Q: What does r2SCAN give for diffusion of the pair of substitutional Zr and a vacancy on Si sites along the (114)[1-10] symmetric tilt grain boundary in C11b WSi2 (remark: not checked against measurements; may be too low, as the bulk's cell is small)?
A: The segregation energy of the defect from the WSi2 lattice interior (negative = trapped at the boundary) is -4.66 eV.